Computed values

a-Ga-Zn-O (cation ratio Ga:Zn = 1:5), Zn atom (bonded to 5 O at 1.88 to 2.36 Å), quenched, defect-free, sample ID 4 | LAK on r²SCAN geometries (remark: such values missed their lab check; a learned potential made the glass) | ⁶⁷Zn quadrupolar coupling constant C_Q -39.3 MHz
a-In-Zn-O (cation ratio In:Zn = 2:1), Zn atom (bonded to 4 O; 3.97 Å from the defect) at interstitial H (charge +1; as a hydroxyl; nearest metals Zn at 2.5 Å, In at 2.6 Å, In at 2.6 Å, Zn at 2.7 Å and In at 2.8 Å) | LAK on r²SCAN geometries (remark: such values missed their lab check; a learned potential made the glass) | ⁶⁷Zn quadrupolar coupling constant C_Q 18.6 MHz
amorphous In-Ga-Zn oxide (In:Ga:Zn = 2:1:3), Zn atom (bonded to 4 O; 2.47 Å from the defect) at interstitial H (charge -1; as a hydroxyl; nearest metals Zn at 2.5 Å, In at 2.7 Å, Zn at 2.7 Å, Zn at 2.8 Å and In at 3.1 Å) | LAK on r²SCAN geometries (remark: such values missed their lab check; a learned potential made the glass; metals trap two of the electrons, and in HSE06 such forms are almost never as stable as charge +1; includes a lasting rearrangement of the glass) | ⁶⁷Zn quadrupolar coupling constant C_Q -30.8 MHz
amorphous In-Zn oxide (In:Zn = 1:2), Zn atom (bonded to 4 O at 1.95 to 2.01 Å), defect-free, quenched sample 6 | LAK on r²SCAN geometries (remark: such values missed their lab check; a learned potential made the glass; the sign means little, as η is near 1) | ⁶⁷Zn quadrupolar coupling constant C_Q 6.1 MHz
a-Ga-Zn-O (cation ratio Ga:Zn = 1:2), Zn atom (bonded to 4 O at 1.91 to 2.26 Å), quenched, defect-free, sample ID 5 | LAK on r²SCAN geometries (remark: such values missed their lab check; a learned potential made the glass) | ⁶⁷Zn quadrupolar coupling constant C_Q 33.7 MHz
a-Ga-Zn-O (cation ratio Ga:Zn = 5:1), Zn atom (bonded to 4 O and 1 H; to 5 O without the defect; 2.02 Å from the defect) at interstitial H (charge -1; as H on metal; nearest metals Ga at 1.5 Å, Zn at 2.0 Å, Ga at 3.0 Å, Ga at 3.3 Å and Ga at 3.3 Å) | LAK on r²SCAN geometries (remark: such values missed their lab check; a learned potential made the glass; usually not the lowest form at this charge; includes a lasting rearrangement of the glass) | ⁶⁷Zn quadrupolar coupling constant C_Q -18.9 MHz
a-In-Zn-O (cation ratio In:Zn = 1:3), Zn atom (neighbours O at 1.94, 2.02 and 2.06 Å; H at 1.74 Å; nearest metal Zn at 2.75 Å; 1.74 Å from the defect) at an O vacancy holding one H (charge -1; as H on metal; the missing O was bonded to 1 In and 3 Zn; nearest metals Zn at 1.9 Å, Zn at 2.1 Å, Zn at 2.1 Å, In at 2.2 Å and Zn at 3.1 Å) | HSE06 on r²SCAN geometries (remark: such values missed their lab check; a learned potential made the glass; it may ionize in a larger cell; metals trap two of the electrons, and in HSE06 such forms are almost never as stable as charge +1) | ⁶⁷Zn quadrupolar coupling constant C_Q -18.6 MHz | ηQ 0.27
amorphous In-Zn oxide (In:Zn = 1:5), Zn atom (bonded to 4 O at 1.95 to 2.11 Å), defect-free, quenched sample 6 | LAK on r²SCAN geometries (remark: such values missed their lab check; a learned potential made the glass) | ⁶⁷Zn quadrupolar coupling constant C_Q 36.6 MHz
amorphous In-Ga-Zn oxide (In:Ga:Zn = 2:1:2), Zn atom (bonded to 4 O at 1.95 to 2.05 Å), defect-free, quenched sample 7 | r²SCAN with semicore states (remark: such values missed their lab check; a learned potential made the glass) | ⁶⁷Zn quadrupolar coupling constant C_Q 8.2 MHz
amorphous Ga-Zn oxide (Ga:Zn = 1:1), Zn atom (with a share of the trapped electrons; neighbours O at 1.92, 2.04 and 2.14 Å; nearest metal Ga at 2.35 Å; 2.36 Å from the defect) at an O vacancy holding one H (charge -1; as H on metal; the missing O was bonded to 2 Ga and 1 Zn; nearest metals Ga at 1.8 Å, Ga at 1.8 Å, Zn at 2.4 Å, Zn at 3.0 Å and Zn at 3.3 Å) | LAK on r²SCAN geometries (remark: such values missed their lab check; a learned potential made the glass; metals trap two of the electrons) | ⁶⁷Zn quadrupolar coupling constant C_Q -22.3 MHz | ηQ 0.75
amorphous indium gallium zinc oxide with an atomic ratio of In:Ga:Zn = 3:2:1, Zn atom (bonded to 4 O at 1.96 to 2.05 Å), quenched, defect-free, sample ID 6 | LAK on r²SCAN geometries (remark: such values missed their lab check; a learned potential made the glass) | ⁶⁷Zn quadrupolar coupling constant C_Q 14.6 MHz
amorphous indium gallium zinc oxide with an atomic ratio of In:Ga:Zn = 1:3:6, Zn atom (bonded to 4 O; 3.65 Å from the defect) at interstitial H (charge -1; as H on metal; nearest metals Zn at 1.7 Å, Zn at 1.8 Å, Zn at 1.9 Å, Zn at 2.4 Å and Ga at 3.1 Å) | r2SCAN meta-GGA (remark: such values missed their lab check; a learned potential made the glass; usually not the lowest form at this charge; includes a lasting rearrangement of the glass) | ⁶⁷Zn quadrupolar coupling constant C_Q 34.5 MHz | ηQ 0.32